CHGNet 0.3.0 (machine-learned potential) predicts that Y3AsSb2 in Fmmm has an elastic constant C44 of 4.92 GPa, a Poisson's ratio (Hill average) of 0.413, a longitudinal speed of sound in a polycrystal of 3.395 km/s, a transverse speed of sound in a polycrystal of 1.309 km/s and an elastic Debye temperature of 145.0 K. PET-OMat-S (machine-learned potential) predicts that ScPt2Si2 in P4/nmm has an elastic constant C44 of 51.71 GPa, a Poisson's ratio (Hill average) of 0.381, a longitudinal speed of sound in a polycrystal of 4.617 km/s, a transverse speed of sound in a polycrystal of 2.023 km/s and an elastic Debye temperature of 267.4 K. DFT (PBEsol) predicts that CsLiI2 in P4/nmm, no. 129 has an elastic constant C44 of 2.75 GPa. r2SCAN meta-GGA predicts that CdZn2HgTe4 in I-4, no. 82 has an elastic constant C44 of 26.37 GPa, a Poisson's ratio (Hill average) of 0.313, a longitudinal speed of sound in a polycrystal of 3.354 km/s, a transverse speed of sound in a polycrystal of 1.751 km/s and an elastic Debye temperature of 184.6 K. PET-OMat-S (machine-learned potential) gives Mg4Ag5Zn in P4/mmm, no. 123 an elastic constant C44 of 47.81 GPa, a Poisson's ratio (Hill average) of 0.319, a longitudinal speed of sound in a polycrystal of 3.978 km/s, a transverse speed of sound in a polycrystal of 2.051 km/s and an elastic Debye temperature of 260.8 K. EAM (force field) predicts that TiAg2 in P6/mmm, no. 191 has an elastic constant C44 of 16.20 GPa, a Poisson's ratio (Hill average) of 0.376, a longitudinal speed of sound in a polycrystal of 4.388 km/s, a transverse speed of sound in a polycrystal of 1.957 km/s and an elastic Debye temperature of 251.9 K. PET-OMat-S (machine-learned potential) predicts that Pd3Al in I4/mcm has an elastic constant C44 of 53.23 GPa, a Poisson's ratio (Hill average) of 0.369, a longitudinal speed of sound in a polycrystal of 4.741 km/s, a transverse speed of sound in a polycrystal of 2.163 km/s and an elastic Debye temperature of 294.7 K. PET-OMat-S (machine-learned potential) predicts that SrMnSi in P4/nmm, no. 129 (remark: doubtful: it relaxed to a cell whose proportions differ from the given one's by over 8%) has an elastic constant C44 of 36.61 GPa, a Poisson's ratio (Hill average) of 0.204, a longitudinal speed of sound in a polycrystal of 4.578 km/s, a transverse speed of sound in a polycrystal of 2.791 km/s and an elastic Debye temperature of 320.8 K. PET-OMat-S (machine-learned potential) predicts that CaHgBr2 in R-3m, no. 166 (remark: doubtful: it relaxed to a cell whose proportions differ from the given one's by over 8%) has an elastic constant C44 of 0.61 GPa, a Poisson's ratio (Hill average) of 0.258, a longitudinal speed of sound in a polycrystal of 1.459 km/s, a transverse speed of sound in a polycrystal of 0.833 km/s and an elastic Debye temperature of 79.54 K. SevenNet-l3i5 (machine-learned potential) gives NiSnBi in R-3m, no. 166 an elastic constant C44 of 3.96 GPa, a Poisson's ratio (Hill average) of 0.402, a longitudinal speed of sound in a polycrystal of 2.315 km/s, a transverse speed of sound in a polycrystal of 0.935 km/s and an elastic Debye temperature of 109.7 K. PET-MAD-S 1.6 (machine-learned potential) predicts that NaHgF3 in R3c, no. 161 has an elastic constant C44 of 15.01 GPa, a Poisson's ratio (Hill average) of 0.357, a longitudinal speed of sound in a polycrystal of 3.051 km/s, a transverse speed of sound in a polycrystal of 1.440 km/s and an elastic Debye temperature of 197.3 K. SevenNet-0 (machine-learned potential) predicts that Sc5RhPd4 in P4/mmm, no. 123 has an elastic constant C44 of 21.03 GPa and a Poisson's ratio (Hill average) of 0.459. SevenNet-0 (machine-learned potential) gives Ta6Nb in R-3, no. 148 an elastic constant C44 of 16.53 GPa, a Poisson's ratio (Hill average) of 0.473, a longitudinal speed of sound in a polycrystal of 3.689 km/s, a transverse speed of sound in a polycrystal of 0.838 km/s and an elastic Debye temperature of 108.1 K. MACE-MPA-0 (machine-learned potential) predicts that MgIrSn in P4/nmm, no. 129 has an elastic constant C44 of 12.22 GPa and a Poisson's ratio (Hill average) of 0.354. PET-OMat-S (machine-learned potential) predicts that Sn4CdHg3S8 in P-3m1 has an elastic constant C44 of 1.40 GPa, a highest zone-centre vibration of the computed cell of 338.4 cm⁻¹ and a Poisson's ratio (Hill average) of 0.271. PET-OMat-S (machine-learned potential) predicts that Hf3TiMo8 in P-4m2, no. 115 has an elastic constant C44 of 68.14 GPa, a highest zone-centre vibration of the computed cell of 345.6 cm⁻¹, a Poisson's ratio (Hill average) of 0.362, a longitudinal speed of sound in a polycrystal of 5.127 km/s, a transverse speed of sound in a polycrystal of 2.384 km/s and an elastic Debye temperature of 306.2 K. rev-vdW-DF2 gives CaBi2O4 in R-3m, no. 166 an elastic constant C44 of -1.39 GPa. r2SCAN meta-GGA gives CsLiTeCl6 in P312, no. 149 an elastic constant C44 of 5.40 GPa, a Poisson's ratio (Hill average) of 0.343, a longitudinal speed of sound in a polycrystal of 2.821 km/s, a transverse speed of sound in a polycrystal of 1.379 km/s and an elastic Debye temperature of 143.6 K. MACE-MPA-0 (machine-learned potential) gives FeCu4S4 in I-42m an elastic constant C44 of 44.19 GPa, a Poisson's ratio (Hill average) of 0.265, a longitudinal speed of sound in a polycrystal of 4.844 km/s, a transverse speed of sound in a polycrystal of 2.740 km/s and an elastic Debye temperature of 354.7 K. GFN1-xTB (tight binding) predicts that Ru6Pt in P-3m1 has an elastic constant C44 of 31.83 GPa and a Poisson's ratio (Hill average) of 0.333. PET-OMat-S (machine-learned potential) predicts that MnFe5 in P6/mmm, no. 191 has an elastic constant C44 of 64.79 GPa, a highest zone-centre vibration of the computed cell of 294.1 cm⁻¹, a Poisson's ratio (Hill average) of 0.141, a longitudinal speed of sound in a polycrystal of 4.873 km/s, a transverse speed of sound in a polycrystal of 3.150 km/s and an elastic Debye temperature of 466.0 K. MEAM (force field) predicts that Mn3Co in I4/mmm, no. 139 has an elastic constant C44 of 65.53 GPa, a Poisson's ratio (Hill average) of 0.364, a longitudinal speed of sound in a polycrystal of 5.272 km/s, a transverse speed of sound in a polycrystal of 2.437 km/s and an elastic Debye temperature of 358.0 K. MACE-MPA-0 (machine-learned potential) predicts that PtPd4Se8 in R-3m, no. 166 has an elastic constant C44 of 8.29 GPa and a Poisson's ratio (Hill average) of 0.395. PET-MAD-S 1.6 (machine-learned potential) gives Ru3CuAl4 in P4/mmm, no. 123 an elastic constant C44 of 128.0 GPa and a Poisson's ratio (Hill average) of 0.251.